Calculated properties

Q: What does HSE06 hybrid DFT give for KRbNa2Cd2Te4 (space group C222) (remark: doubtful: it includes the strain energy of another functional's geometry)?
A: The E_mix (ref. RbNaCdTe2 and KNaCdTe2, both I-4m2) is 0.471 meV per atom.